Calculated properties

[HSE06] ThCdNAs in R3̄m, uniaxial strain ∥ [112̄0]: -0.75%: lowest optical phonon at the zone centre (negative if imaginary) = 64.47 cm⁻¹
[HSE06] ScTe in P6₃/mmc, P = 3 GPa: lowest optical phonon at the zone centre (negative if imaginary) = 81.22 cm⁻¹
[HSE06] Mg₆S₅Se in P3̄m1: lowest optical phonon at the zone centre (negative if imaginary) = 69.45 cm⁻¹
[PBEsol] NbMoCu₂Al₄ in P4̄m2: lowest optical phonon at the zone centre (negative if imaginary) = 112.8 cm⁻¹, resistivity from phonons at 300 K (in the basal plane) = 46.85 μΩ cm, resistivity from phonons at 300 K (along c) = 50.12 μΩ cm, electron-phonon coupling constant λ = 0.632, electrons' mean free path at 300 K = 3.296 nm
[PBEsol] rhombohedral alite (Ca₃SiO₅): lowest optical phonon at the zone centre (negative if imaginary) = 71.12 cm⁻¹, mean electronic relative permittivity = 3.278, long-wavelength refractive index (mean over directions) = 1.811, birefringence (extraordinary less ordinary index) = 0.003; vs measured: refractive index 1.723 (hatrurite, at 589 nm, in the basal plane), size of the birefringence 0.006 (hatrurite, at 589 nm, approximate value, natural mineral)
[MACE-MPA-0 (machine-learned potential)] Fe2CoMn2Ni in P4mm, on the lattice of Fe2CoPt2Ni: lowest optical phonon at the zone centre (negative if imaginary) = 79.31 cm⁻¹
[SevenNet-l3i5 (machine-learned potential)] Ti₃Pt₂PdZn₂Al in Amm2: lowest optical phonon at the zone centre (negative if imaginary) = 56.09 cm⁻¹
[PBEsol] HfTa₂W₃ in P3̄m1: lowest optical phonon at the zone centre (negative if imaginary) = 109.9 cm⁻¹, resistivity from phonons at 300 K (in the basal plane) = 15.47 μΩ cm, resistivity from phonons at 300 K (along c) = 17.85 μΩ cm, electron-phonon coupling constant λ = 0.628, electrons' mean free path at 300 K = 5.037 nm
[PET-OMAD-S (machine-learned potential)] CdInPSe in R3m: lowest optical phonon at the zone centre (negative if imaginary) = 42.75 cm⁻¹, mean lattice thermal conductivity at 300 K = 11.11 W/(m K), lattice thermal conductivity across the c axis at 300 K = 10.91 W/(m K), lattice thermal conductivity along the c axis at 300 K = 11.50 W/(m K), mean lattice thermal conductivity at 300 K with a single isotope of each element = 11.29 W/(m K)
[SevenNet-0 (machine-learned potential)] Ga₃AlN₃P in P3m1: lowest optical phonon at the zone centre (negative if imaginary) = 73.19 cm⁻¹
[LDA] GeH₃Cl in Cmc2₁: lowest optical phonon at the zone centre (negative if imaginary) = 58.32 cm⁻¹
[PBEsol] CaAuZn₂Si in I4mm: lowest optical phonon at the zone centre (negative if imaginary) = 83.56 cm⁻¹
[MACE-MPA-0 (machine-learned potential)] blue gold (AuIn₂), +0.5% biaxial strain parallel to (110): lowest optical phonon at the zone centre (negative if imaginary) = 103.4 cm⁻¹
[PBEsol] CsCuSe in Cmcm: lowest optical phonon at the zone centre (negative if imaginary) = 19.21 cm⁻¹, mean electronic relative permittivity = 3.921, long-wavelength refractive index (mean over directions) = 1.980
[HSE06] LaTaAsO in P4/nmm, in the LaTaPO lattice: lowest optical phonon at the zone centre (negative if imaginary) = -39.45 cm⁻¹
[BEEF-vdW] Hg3Zn2Te5 in I-4m2, +2.4% uniaxial strain along [001], other dimensions held (remark: doubtful: the result may have an error that comes from the set-up or the analysis): lowest optical phonon at the zone centre (negative if imaginary) = -62.02 cm⁻¹